DFT results

According to r²SCAN, tetragonal V4W5Cr (space group P4/mmm, #123) has a real part ε1 of the complex permittivity for 633 nm light of 1.3 and an optical dielectric constant (imaginary part, 633 nm) of 26. According to r²SCAN, tetragonal SrIrPdAl2 (space group P4/nmm, #129) has a real part ε1 of the complex permittivity for 633 nm light of -6.5 and an optical dielectric constant (imaginary part, 633 nm) of 15. According to r²SCAN, tetragonal CrPt2Au (space group P4/mmm, #123) has a real part ε1 of the complex permittivity for 633 nm light of 4.2 and an optical dielectric constant (imaginary part, 633 nm) of 33. According to r²SCAN, tetragonal Cu6AlSi (space group P4/mmm, #123) has a real part ε1 of the complex permittivity for 633 nm light of -12 and an optical dielectric constant (imaginary part, 633 nm) of 11. According to r²SCAN, tetragonal Sc3Rh2Zn (space group P4/mmm, #123) has a real part ε1 of the complex permittivity for 633 nm light of -4.1 and an optical dielectric constant (imaginary part, 633 nm) of 13. According to r²SCAN, tetragonal Y3PdAg2 (space group P4/mmm, #123) has a real part ε1 of the complex permittivity for 633 nm light of -3.5 and an optical dielectric constant (imaginary part, 633 nm) of 6.0. According to r²SCAN, orthorhombic CaCu2Al10 (space group Fmmm, #69) has a real part ε1 of the complex permittivity for 633 nm light of -25 and an optical dielectric constant (imaginary part, 633 nm) of 29. At the r²SCAN level, LaPt4Zn2Al (space group R-3m) shows a real part ε1 of the complex permittivity for 633 nm light of -10 and an optical dielectric constant (imaginary part, 633 nm) of 19.